## EuSO4 (Pnma)
HSE06 results
calculated bandgap energy: 4.2 eV

## MgPd2Zn2Ga2 (R-3m, rhombohedral)
r2SCAN results
C_abs/V of a small sphere in water (400–700 nm): 17 μm²/μm³
C_abs/V of a small sphere in water (700–1350 nm): 2.9 μm²/μm³

## TiCrRhAl (F-43m, cubic)
r2SCAN results
R at λ = 450 nm: 50 %
R at λ = 550 nm: 54 %
R at λ = 633 nm: 55 %
R at λ = 650 nm: 55 %

## Sr2Zn4Ga3Sn (P-4m2, tetragonal)
r2SCAN results
bandgap calculated with spin–orbit coupling (SOC): 0.00 eV

## Zr6Fe2Cu (Immm, orthorhombic)
r2SCAN results
maximum integrated spin magnetization within an atomic sphere: 0.89 μB

## Hf3ZrNb8 (R3m, rhombohedral)
r2SCAN results
magnetic moment per atom: 0.1 μ_B/atom

## EuFe2Cl8 (P2/c)
r2SCAN+U+rVV10 results
energy above the hull (EAH): 64 meV atom⁻¹
crystallographic density Dx: 3.09 g/cm^3

## In2AlN3 (Cmc21, orthorhombic)
r2SCAN results
electron effective mass along the a axis: 0.16 m_0
me*[010]: 0.17 m_0
electron mass parallel to the c-axis: 0.17 m_0

## La5Sn2NTe (P4/mmm, tetragonal)
r2SCAN+rVV10 results
incompressibility: 62 GPa

## Ag2Au5Zn (I4/mmm)
r2SCAN results
remark: metallic, and in good metals electrons carry most of the heat
ratio of bulk modulus to shear modulus: 5.48
longitudinal wave velocity: 3.30 km/s
sound velocity vT (shear mode): 1.27 km/s
Debye-averaged speed of sound: 1.44 km/s
θ_Debye: 166 K
minimal lattice thermal conductivity (k_min): 0.49 W m-1 K-1

## Ag4SnTe5 (I4/m, tetragonal)
r2SCAN+rVV10 results
tellurium 5s band centre (filled states only, Fermi level at zero): -11.35 eV
tellurium 5p occupation number per atom: 4.5
tellurium 5p band centre (filled states only, Fermi level at zero): -2.87 eV

## SrScH5 (C2/c, monoclinic)
HSE06 results
calculated smallest direct gap: 3.27 eV
bandgap calculated with spin–orbit coupling (SOC): 2.56 eV

## BaCu2V2O8 (P-1, triclinic)
r2SCAN+U results
energy above the hull (EAH): 16 meV atom⁻¹
crystallographic density Dx: 4.87 g/cm^3

## EuNi2Cu3 (P6/mmm)
r2SCAN results
Eu-5d N(EF) per eV per Eu atom: 0.33
Eu-4f N(EF) per eV per Eu atom: 2.64
Ni-3d N(EF) per eV per Ni atom: 0.78
Cu-3d N(EF) per eV per Cu atom: 0.10

## Rb2Ag2ZrSe3S (P1, triclinic)
r2SCAN+rVV10 results
magnitude of the S quadrupole coupling constant: 9.26 MHz
highest NQR transition frequency for S: 4.98 MHz

## Sr3Rh4Sn4 (I-43m, cubic)
r2SCAN results
reflectance trough wavelength: 390 nm
reflectivity at the bottom of the spectral dip: 36 %

## C12H12CoS (C2, monoclinic)
r2SCAN+rVV10 results
incompressibility: 12 GPa

## MgGaBi (Pnma, orthorhombic)
r2SCAN+rVV10 results
closest Mg–Bi contact distance: 2.93 angstrom
closest Ga–Bi contact distance: 2.95 angstrom

## Hf2TiAgC (P4/mmm)
r2SCAN results
carbon 2p occupation number per atom: 3.4
carbon 2p band centre (filled states only, Fermi level at zero): -3.65 eV

## Rb2TaBr4F2 (C2/m, monoclinic)
r2SCAN+rVV10 results
mh* along b: 17 m_0
valence-band hole effective mass at an angle of 2° to the reciprocal axis c*: 18 m_0

## Ti5Co4Zn (P4/mmm, tetragonal)
r2SCAN results
volume per atom: 14 Å³ per atom

## chalcopyrite silver gallium selenide (I-42d, tetragonal)
r2SCAN results
occupied Se 4p band center relative to the valence band maximum: -2.92 eV

## Ta3SiTe6 (Pnma)
r2SCAN+rVV10 results
Ta-5d N(EF) per eV per Ta atom: 0.85
Si-3p N(EF) per eV per Si atom: 0.031
Te-5s N(EF) per eV per Te atom: 0.010
Te-5p N(EF) per eV per Te atom: 0.15

## Sr2Ir3Ge5 (Ibam)
r2SCAN results
Sr-4d N(EF) per eV per Sr atom: 0.29
Ir-5d N(EF) per eV per Ir atom: 0.41
Ge-4s N(EF) per eV per Ge atom: 0.036
Ge-4p N(EF) per eV per Ge atom: 0.29